In the lab, NbS3 (P-1) shows a density of 4.143 g/cm³ (distorted ZrSe3 type). With r2SCAN+D4, we obtain for NbS3-I (space group P-1) a mass per unit volume of 4.05 g cm⁻³ and an energy relative to the most stable decomposition products of 19 meV atom⁻¹.